Simulation summary

| crystal | symmetry | case | measured | functional | remark | result |
|---|---|---|---|---|---|---|
| Al₄As₂PSb | Cm, No. 8 | - | - | LAK | - | hole mass (harmonic mean over directions) 0.278 m_e |
| ordered CdTe₀.₅Se₀.₅ | P4̄m2, No. 115 | - | - | bond-order (force field) | - | shear modulus (Hill average) 18.79 GPa; Young's modulus (Hill average) 49.28 GPa; highest zone-centre vibration of the computed cell 218.4 cm⁻¹; energy of mixing from CdTe and CdSe in the F-43m structure 8.488 meV/atom; Poisson's ratio (Hill average) 0.312; longitudinal speed of sound in a polycrystal 3.426 km/s |
| CoMo₄Ni₂Pt | P4/mmm, No. 123 | - | - | BLYP | - | density of states within about 0.4 eV of the Fermi level 0.914 states/eV per atom; spin polarisation near the Fermi level 5.53 %; largest spin moment on one atom 0.790 μB |
| AlCu | R-3m | neutral Al vacancy, 32-atom cell | - | GGA-PBEsol | - | mean outward shift of the defect site's first shell of neighbours -0.020 Å; largest shift of a host atom 0.060 Å |
| Ge₂N₂O | Cmc2₁, No. 36 | - | - | HSE03 | - | computed band gap 3.83 eV |
| zinc-blende AsGa | - | (110) surface plane, d_slab = 6.1 Å | bulk AsGa (zincblende, F-43m): band gap = 1.42 eV (298 K) | HSE06@PBE | - | computed band gap 0.91 eV |
| tetragonal scheelite BiO₄V | - | (001) surface plane, d_slab = 8.7 Å | - | GGA-PBE | doubtful: it includes the strain energy of another functional's geometry | surface energy 0.38 J/m² |
| ordered InP₀.₇₅Sb₀.₂₅ | I4̄2m, No. 121 | neutral H interstitial, supercell size: 32 atoms, reference: pure elements | - | GGA-PBEsol | - | defect formation energy 1.26 eV |
| NaLiSrGeS4 | I-4 | - | - | GW (G₀W₀@PBE) | - | computed band gap 4.05 eV |
| Al4SnSiO10 | Amm2 | - | - | DFT-LDA | - | energy of formation -3.01 eV per atom |
| Al₂Pd₃ | I4/mmm, No. 139 | neutral O interstitial, Al-rich case, periodic cell with 25 atoms | - | r²SCAN | doubtful | defect formation energy -1.67 eV |
| ordered Ge₀.₅Si₀.₅O₂ | Cmmm, No. 65 | (010) surface plane, d_slab = 12.3 Å | - | GGA-PBE | - | electron affinity 5.97 eV |
| ordered Mg₀.₈Zn₀.₂S | C2/m, No. 12 | (100) surface plane, d_slab = 10.6 Å | - | HSE06@PBE | - | ionization potential 5.66 eV |
| AlInN2 | Cm | P substituting for N (site 3 of 4), 1 in 16 | Al0.5In0.5N (alloy, wurtzite, P63mc): optical gap = 2.56 eV (film, sputtered on sapphire, degenerate n-type 10^20-10^21 cm-3, Burstein-Moss shifted) | PBE0@PBE | - | computed widest gap near the Fermi level 1.715 eV; computed gap between filled and empty levels 1.715 eV |
| NbO₈Zr₃ | Pmm2, No. 25 | neutral vacancy on the O sublattice (site 3 of 6), 24 atoms per supercell | - | GGA-PBE | doubtful | density of states within about 0.4 eV of the Fermi level 0.306 states/eV per atom |
| HfPt₂SSe₅ | Cm, No. 8 | 2D slab, thickness of 2 layers | - | PBE+D3(BJ) | doubtful: the cells may differ in a second way, such as a distortion that only some of them made, so their differences needn't come from the stated change | height between the outermost atoms 8.969 Å; mean spacing of the layers 5.583 Å |